Simulation summary

Q: What does r2SCAN with semicore states give for a Ga atom (bonded to 5 O at 1.91 to 2.00 Å) in amorphous In-Ga oxide (In:Ga = 1:2) (defect-free, quenched sample 3) (remark: such values missed their lab check; a learned potential made the glass)?
A: The quadrupole coupling C_Q of ⁷¹Ga is -14.4 MHz.

Q: What does LAK on r2SCAN geometries give for a Ga atom (bonded to 4 O; 3.62 Å from the defect) at an O vacancy (charge +2; the missing O was bonded to 2 Ga and 1 Zn; nearest metals Ga at 2.3 Å, Zn at 2.4 Å, Ga at 2.6 Å, Ga at 3.5 Å and Ga at 3.6 Å) in amorphous phase of In-Ga-Zn-O with 1:4:1 cation stoichiometry (remark: such values missed their lab check; a learned potential made the glass)?
A: The quadrupole coupling C_Q of ⁷¹Ga is 7.0 MHz.

Q: What does LAK on r2SCAN geometries give for a Ga atom (bonded to 4 O; 3.59 Å from the defect) at an O vacancy holding one H (charge -1; as H on metal; the missing O was bonded to 2 In and 2 Ga; nearest metals In at 1.6 Å, In at 2.1 Å, Ga at 2.2 Å, Ga at 2.3 Å and Zn at 3.4 Å) in amorphous phase of In-Ga-Zn-O with 2:3:1 cation stoichiometry (remark: such values missed their lab check; a learned potential made the glass; metals trap two of the electrons, and in HSE06 such forms are almost never as stable as charge +1)?
A: The quadrupole coupling C_Q of ⁷¹Ga is 13.6 MHz.

Q: What does LAK on r2SCAN geometries give for a Ga atom (bonded to 4 O; to 5 O without the defect; 3.84 Å from the defect) at an O vacancy (charge +2; the missing O was bonded to 3 In and 1 Zn; nearest metals In at 2.1 Å, In at 2.4 Å, In at 2.7 Å, Zn at 2.8 Å and Zn at 3.4 Å) in amorphous phase of In-Ga-Zn-O with 2:1:3 cation stoichiometry (remark: such values missed their lab check; a learned potential made the glass; includes a lasting rearrangement of the glass)?
A: The quadrupole coupling C_Q of ⁷¹Ga is 23.7 MHz.

Task: estimate the r2SCAN with semicore states result for a Ga atom (bonded to 5 O at 1.83 to 2.08 Å) in amorphous Ga-Zn oxide (Ga:Zn = 2:1) (defect-free, quenched sample 3) (remark: such values missed their lab check; a learned potential made the glass).
Answer: quadrupole coupling C_Q of ⁷¹Ga -18.6 MHz

Q: What does r2SCAN give for a Ga atom (bonded to 5 O; to 4 O without the defect; 3.69 Å from the defect) at an O vacancy holding one H (charge +1; as H on metal; the missing O was bonded to 2 Ga and 1 Zn; nearest metals Ga at 2.1 Å, Zn at 2.3 Å, Ga at 2.4 Å, Ga at 3.0 Å and Zn at 3.2 Å) in a-Ga-Zn-O (cation ratio Ga:Zn = 1:2) (remark: such values missed their lab check; a learned potential made the glass; includes a lasting rearrangement of the glass)?
A: The quadrupole coupling C_Q of ⁷¹Ga is -18.1 MHz and the field-gradient asymmetry η is 0.46.

Q: What does HSE06 on r2SCAN geometries give for a Ga atom (with a share of the trapped electrons; neighbours O at 1.85, 1.98 and 1.98 Å; nearest metal Ga at 2.53 Å; 1.54 Å from the defect) at an O vacancy with one H 2.0 Å away (charge -1; as H on metal; the missing O was bonded to 3 Ga; the metals nearest to the vacant site are Ga at 1.2 Å, Ga at 1.5 Å, Ga at 2.9 Å, Ga at 3.3 Å and Ga at 3.5 Å) in a-Ga-Zn-O (cation ratio Ga:Zn = 5:1) (remark: such values missed their lab check; a learned potential made the glass; metals trap two of the electrons; includes a lasting rearrangement of the glass)?
A: The quadrupole coupling C_Q of ⁷¹Ga is 28.1 MHz and the field-gradient asymmetry η is 0.67.

Task: estimate the HSE06 on r2SCAN geometries result for a Ga atom (bonded to 4 O; 1.93 Å from the defect) at an O vacancy (charge 0; the missing O was bonded to 3 Ga; nearest metals Ga at 1.5 Å, Ga at 1.7 Å, Ga at 1.9 Å, Ga at 3.6 Å and Ga at 3.6 Å) in amorphous In-Ga oxide (In:Ga = 1:5) (remark: such values missed their lab check; a learned potential made the glass).
Answer: quadrupole coupling C_Q of ⁷¹Ga -24.8 MHz

Q: What does LAK on r2SCAN geometries give for a Ga atom (bonded to 3 O and 1 H; to 4 O without the defect; 1.45 Å from the defect) at an O vacancy holding one H (charge -1; as H on metal; the missing O was bonded to 2 Ga and 1 Zn; nearest metals Ga at 1.5 Å, Ga at 1.6 Å, Zn at 2.0 Å, Ga at 3.5 Å and Zn at 3.5 Å) in amorphous phase of In-Ga-Zn-O with 1:3:2 cation stoichiometry (remark: such values missed their lab check; a learned potential made the glass; metals trap two of the electrons, and in HSE06 such forms are almost never as stable as charge +1)?
A: The quadrupole coupling C_Q of ⁷¹Ga is -17.1 MHz.

Task: estimate the LAK on r2SCAN geometries result for a Ga atom (bonded to 4 O; 3.86 Å from the defect) at an O vacancy with one H 3.0 Å away (charge -1; as H on metal; the missing O was bonded to 3 Ga; the metals nearest to the vacant site are Ga at 1.5 Å, Ga at 1.8 Å, Ga at 2.3 Å, Ga at 3.2 Å and Ga at 3.5 Å) in am-Ga2O3 (remark: such values missed their lab check; a learned potential made the glass; metals trap two of the electrons).
Answer: quadrupole coupling C_Q of ⁷¹Ga 26.2 MHz

Task: estimate the r2SCAN result for a Ga atom (bonded to 4 O; 2.96 Å from the defect) at interstitial H (charge +1; as a hydroxyl; nearest metals Zn at 2.3 Å, Ga at 2.4 Å, In at 2.6 Å, Ga at 3.0 Å and In at 3.0 Å) in amorphous In-Ga-Zn oxide (In:Ga:Zn = 3:2:1) (remark: such values missed their lab check; a learned potential made the glass).
Answer: quadrupole coupling C_Q of ⁷¹Ga 12.5 MHz and field-gradient asymmetry η 0.81

Task: estimate the LAK on r2SCAN geometries result for a Ga atom (bonded to 4 O at 1.83 to 1.93 Å) in amorphous In-Ga oxide (In:Ga = 3:1) (defect-free, quenched sample 6) (remark: such values missed their lab check; a learned potential made the glass).
Answer: quadrupole coupling C_Q of ⁷¹Ga -11.8 MHz